Calculated properties

## NbIrSn in F-43m
DFT (PBEsol) results
constant-volume pressure rise per kelvin at 300 K from DFT-PBEsol: 3.31 MPa/K
absolute value of the mean linear thermal expansion coefficient at 300 K (PBEsol): 5.9 10⁻⁶/K

## YbAg2Si2 in I4/mmm
DFT (PBEsol) results
constant-volume pressure rise per kelvin at 300 K from DFT-PBEsol: 4.01 MPa/K

## Zr8MoTc in P4/m
DFT (PBEsol) results
constant-volume pressure rise per kelvin at 300 K from DFT-PBEsol: 2.28 MPa/K
absolute value of the mean linear thermal expansion coefficient at 300 K (PBEsol): 7.0 10⁻⁶/K

## Nd2BiN in P4/nmm
DFT (PBEsol) results
constant-volume pressure rise per kelvin at 300 K from DFT-PBEsol: 1.84 MPa/K

## HfSiO4 in I41/amd
DFT (PBEsol) results
constant-volume pressure rise per kelvin at 300 K from DFT-PBEsol: 1.95 MPa/K

## Li2La3I5 in P-3m1
DFT (PBEsol) results
constant-volume pressure rise per kelvin at 300 K from DFT-PBEsol: 2.65 MPa/K
isentropic temperature-pressure coefficient (PBEsol, 300 K): 14.8 K/GPa

## molybdenum dihydride in P63mc
DFT (PBEsol) results
constant-volume pressure rise per kelvin at 300 K from DFT-PBEsol: 3.22 MPa/K
absolute value of the mean linear thermal expansion coefficient at 300 K (PBEsol): 5.3 10⁻⁶/K

## AgZn2 in Fd-3m
DFT (PBEsol) results
constant-volume pressure rise per kelvin at 300 K from DFT-PBEsol: 7.79 MPa/K
B(αV/3)² at 300 K calculated with PBEsol: 58.5 J/(m³ K²)